Simulation summary

Compound & Space group & Theory & Shear elastic modulus [GPa] & Modulus of elasticity in tension [GPa] & Poisson ratio (ν) & Volumetric mass density [g/cm³] & B [GPa] & Ranganathan–Ostoja-Starzewski anisotropy index \\
\hline
Ti6CoAl2 & P-62m & r2SCAN & 63.2 & 162 & 0.28 & 4.58 & 123 & 0.08 \\